Computed values

Compound & Symmetry & Case & Method & Remark & E$_{vac}$ − E$_{CBM}$ [eV] \\
\hline
Al$_2$Br$_3$P$_3$Si$_2$ & P31m, #157 & 2D form, 1-layer slab & mTASK & doubtful & 2.56 \\